DFT-PBE run on MoTiN₂ in P6̄m2 finished: lowest zone-center optical phonon frequency (negative if imaginary) = 234.2 cm-1
DFT (LDA) run on ZnSn₃O₄ in Pmm2 finished: lowest zone-center optical phonon frequency (negative if imaginary) = 65.13 cm-1
MACE-MPA-0 (machine-learned potential) run on BiSi₂NbO₈ in I4̄m2 finished: lowest zone-center optical phonon frequency (negative if imaginary) = 115.4 cm-1
DFT-PBEsol run on In₂Sc₃N₅ in C2/m finished: lowest zone-center optical phonon frequency (negative if imaginary) = 113.3 cm-1
DFT-PBEsol run on In₅P₂As₂Sb in I4̄m2 finished: lowest zone-center optical phonon frequency (negative if imaginary) = 34.77 cm-1
DFT (LDA) run on W₃V₂Ta in Cmmm finished: lowest zone-center optical phonon frequency (negative if imaginary) = 63.21 cm-1
PET-MAD-S 1.6 (machine-learned potential) run on Al₄CuIr in I422 finished: lowest zone-center optical phonon frequency (negative if imaginary) = 144.3 cm-1
PET-OMat-S (machine-learned potential) run on Pd2Ni3 in C2/m finished: lowest zone-center optical phonon frequency (negative if imaginary) = 104.4 cm-1